Calculations on Si–H bond cleavage in the silicon cluster model Si(SiH3)2(OH)-H by NH2O⁻ in aqueous solution (3 further explicit waters, etchant at 1 mol/L, associative path) with ωB97M-V/C-PCM//B3LYP-D4 (remark: this method missed its lab check; the change with temperature is unreliable) yield a log10(k_Eyring/s⁻¹) per bond at 80 °C with 1 mol/L etchant of 4.7.

Calculations on the reaction RuCp2* + O* → Ru(cyclo[CCHCHCHCH])(Cp)* + OH* on Ru(10-11) with harmonic transition-state theory on r²SCAN+rVV10//rev-vdW-DF2 (remark: the same calculation in rev-vdW-DF2 missed its lab check on barriers; an adsorbate's ring lies on the surface, and has nearly left its metal) yield a log₁₀(k_−1/s⁻¹), reverse step, per site with θ = 1 for each reacting adsorbate, T = 300 °C of -18.2.

Calculations on Sn replacing Al in aluminum nitride (charge +1) with HSE06 (partly with r²SCAN force constants) + T-matrix (remark: not checked against measurements; the defect's scattering is probably a little low; a charged defect's resonance can depend on the cell's size) yield a lowest frequency of resonant phonon scattering, identified from phase shifts, sharp or broad of 4.3 THz.

With ωB97M-V//ωB97X-D3(BJ), we obtain for the gas-phase adduct of GaF3 with HBr preceding protonolysis to GaBrF2 and HF (singlet) (remark: not checked against measurements) an enthalpy relative to the separated reactants at 298 K of -44.8 kJ/mol.

Calculations on the reaction MgCp2 → Mg(C5H5)* + C5H5* (dissociative adsorption) on bare Ge(100) with asymmetric dimers in a p(2×2) arrangement (1.28 nm² cell) with rev-vdW-DF2//r²SCAN+rVV10 (remark: r2SCAN+rVV10 missed its lab check on barriers) yield an activation energy from an intermediate of 0.60 eV, an ETS relative to separated reactants of -0.50 eV, an Eb,rev from an intermediate state of 0.37 eV and an overall energy barrier (largest rise from any state to a later one) of 0.60 eV.

With rev-vdW-DF2, we obtain for the band of the in-plane vibration of H bonded to three Rh (the lower in wavenumber of 2 such; one mode per cell) at the reacting site before the step Br* + H* → HBr (earlier: HBr dissociates at a bond to H) on pristine Rh(111) slab (1.0 nm² cell) (remark: not checked against measurements) an IR band intensity per simulation cell (electric field along the surface normal) of 0.0 km/mol.

With hybrid DFT (HSE06), we obtain for Os replacing Zr in monoclinic zirconium oxide [P21/c] (charge 0, spin 1, about C1 symmetry, nucleus: Zr with 7 O at 2.04 to 2.31 Å, 3.41 Å from the atom with the most spin) (remark: hardly checked against measurements for such a metal; the isotropic part is numerically unsure by about 3 MHz; the isotropic part lacks core polarization) a ⁹¹Zr isotropic hyperfine coupling constant of -6.32 MHz.

Calculations on Hf on Al's site next to interstitial H in α-Al2O3 [R-3c] (charge +1, spin 1/2, about C1 symmetry, nucleus: Hf with 1 H at 1.92 Å and 6 O at 1.99 to 2.11 Å, part of the defect, 1.92 Å from the atom with the most spin) with PBEsol on HSE06 geometries (remark: this charge is never the stable one; the isotropic part lacks core polarization) yield a ¹⁷⁷Hf isotropic hyperfine parameter a_iso of 44.9 MHz and a ¹⁷⁷Hf anisotropic hyperfine parameter b (A∥ = a + 2b) of 15.6 MHz.

With transition-state theory on r²SCAN+rVV10, we obtain for the reaction Sr-O + NH3 → Sr-NH2 + H-O of one molecule with one Sr-O bond in amorphous phase of SrTiO3 (at one 2.5 Å bond picked as typical, with the attacked Sr bonded to 8 O, and the leaving O to 1 Ti and 4 Sr at angles of 87°, 95°, 104° and 105° to the bond) (remark: not checked against measurements; a learned potential made the glass; other bonds change too; includes the molecule's move from another atom, where it may react more easily; the attacked bond doesn't fully break; no tunnelling or back reaction) a log₁₀(k0/s⁻¹) at 25 °C, with the zero-point term absorbed into the prefactor k0 of 15.8, a log₁₀(k0/s⁻¹) at 400 °C, with the zero-point term absorbed into the prefactor k0 of 14.5 and a log₁₀(k0/s⁻¹) at 900 °C, with the zero-point term absorbed into the prefactor k0 of 14.2.

Calculations on Co growth on Co(0001) by thermal ALD, half-cycle A: Co(CO)3(NO), half-cycle B: CH3CH(CH3)OH (doses: 10 Pa for 2 s then 100 Pa for 10 s, with 5 s purges) with a mean-field microkinetic model on r²SCAN+rVV10//rev-vdW-DF2 (worse than guessing on published processes) (remark: this model missed its lab check; the model has no sink for the precursor's carbon, so any that stays limits growth; no sign that the precursor is stable) yield an upper edge of the ALD window within the scanned range of 50 to 400 °C of 200 °C.

Calculations on Sr- and W-codoped o-Hf0.5Zr0.5O2 (Pca2₁), Sr at 6.25% and W at 6.25% of the cation sublattice (stress-free, one quasi-random Hf14Zr14Sr2W2O64 cell) with r²SCAN+rVV10 (remark: not checked against measurements) yield an orientationally averaged ε∞ of 4.96.

Calculations on thermal ALD of Mo2N on Mo/N-terminated β-Mo2N(001) from Mo(N(CH3)2)4, then NH3, then H2 (doses: 10 Pa for 2 s then 100 Pa for 10 s then 100 Pa for 10 s, with 5 s purges) with a mean-field microkinetic model on RPBE//rev-vdW-DF2 (worse than guessing on published processes) (remark: this model missed its lab check; the model lacks some of a nitride's states, so a lack of growth may be false; the model has no sink for the precursor's carbon, so any that stays limits growth; saturation is unsure, as dense layers rebuild the surface; no growth of Mo2N; that may be false, as this functional puts deposition too far uphill) yield a net GPC (Mo, 100 °C) of 0.00 atoms/nm², a net GPC (N, 100 °C) of 0.00 atoms/nm², a net GPC (Mo, 200 °C) of 0.00 atoms/nm², a net GPC (N, 200 °C) of 0.00 atoms/nm², a net GPC (Mo, 300 °C) of 0.00 atoms/nm² and a net GPC (N, 300 °C) of 0.017 atoms/nm².

With DFT (PBEsol), we obtain for the band of the O-H stretch of OH bonded to Si (one mode per cell) at the reacting site before the step O-SiMe3* + ZrCp(NMe2)3 → O-Zr(C5H5)(NMe2)2* + SiMe3(NMe2) (earlier: SiMe3(NMe2) binds at O-H and loses NMe2 as HNMe2) on hydroxylated (101) face of α-cristobalite SiO2 with 4.9 OH nm⁻² present as single silanols (1.6 nm² cell) (remark: not checked against measurements; rough, from few k-points) an IR intensity per cell summed over both in-plane directions of 250 km/mol.

With optB88-vdW//rev-vdW-DF2, we obtain for Al(Me-amd)Cl2 adsorbed on Al/Rh-terminated RhAl(110) (Me-amd: N,N'-dimethylacetamidinate) (remark: the same calculation in rev-vdW-DF2 missed its lab check on binding energies) a Gibbs adsorption energy within the harmonic approximation at 200 °C and 10 Pa of -0.25 eV and a Gibbs adsorption energy within the harmonic approximation at 300 °C and 10 Pa of 0.08 eV.

Calculations on a Ga atom (neighbours O at 1.84, 1.87 and 1.87 Å; H at 1.56 Å; nearest metal Zn at 3.08 Å; 1.56 Å from the defect) at an O vacancy holding one H (charge +1; as H on metal; the missing O was bonded to 2 Ga and 1 Zn; nearest metals Ga at 1.8 Å, Zn at 2.1 Å, Ga at 2.7 Å, Ga at 3.6 Å and Ga at 3.6 Å) in a-GaZnO (Ga:Zn = 2:1) with LAK on r²SCAN geometries (remark: such values missed their lab check; a learned potential made the glass) yield a ⁷¹Ga quadrupole coupling C_Q (eQV_zz/h) of -19.3 MHz and a quadrupolar asymmetry parameter ηQ of 0.26.

With DFT (r2SCAN), we obtain for an O atom (bonded to 1 In and 3 Zn; 3.87 Å from the defect) at two interstitial H from a split H2 (charge 0; as one H on metal and a hydroxyl; the metals nearest to either H are Zn at 1.6 Å, Zn at 1.7 Å, Zn at 2.5 Å, Zn at 2.5 Å and In at 2.7 Å) in a-InZnO (In:Zn = 1:3) (remark: not checked against measurements; a learned potential made the glass; includes a lasting rearrangement of the glass; with the core hole its sign may differ) an initial-state ΔBE(O 1s) vs. the O mean in the defect-free film of 0.46 eV and an O 1s BE shift (initial state only, same atom, defective minus pristine) of 0.16 eV.